{"compound": "transition state of phosphorus in-diffusion at the silicon-terminated Mo3Si(110) surface", "system": "1.5 P atoms/nm², between its most stable site on the surface and that up to 2.15 Å deep", "method": "rev-vdW-DF2", "remark": "the saddle leads to a state with a displaced host atom", "vibrational wavenumber of P in the frozen host (lower of two modes normal to the path) [cm⁻¹]": 253, "frozen-host vibration frequency of the phosphorus atom for the harder of its two modes transverse to the path [cm⁻¹]": 404}
{"compound": "adsorbed AlI on the Al/Cu-terminated (001) facet of the η2 phase of CuAl (lattice parameters a > c > b)", "method": "RPBE//rev-vdW-DF2", "remark": "the same calculation in rev-vdW-DF2 missed its lab check", "adsorption energy ΔE_ads (exothermic negative) [eV]": -1.58, "E_form (ref. Al(s), HI(g), H2(g)) [eV]": -1.17}
{"compound": "Ga replacing Si near the interface of SiO2 on the polar GaN surfaces", "system": "2.0 Å into the amorphous SiO2 from interface 2, the N face, (000-1), of GaN against SiO2, at a site bonded to 1 N + 3 O, Fermi level at the VBM of GaN, against α-Ga and Si", "method": "HISS", "remark": "one site in one model; a hybrid's energy for a metal is a doubtful reference; not checked against measurements", "formation energy (q = +1) [eV]": 3.66, "formation energy (q = 0) [eV]": 4.12, "formation energy (q = -1) [eV]": 5.74}
{"compound": "N,H-codoped monoclinic ZrO2 (P21/c) with N on 1.56% and H on 1.56% of anion sites", "system": "stress-free, Zr32O62NH cell", "method": "r2SCAN+rVV10", "remark": "not checked against measurements", "short lattice constant of the pseudocubic cell [Å]": 5.136, "intermediate pseudocubic lattice parameter [Å]": 5.223, "longest pseudocubic lattice constant [Å]": 5.303}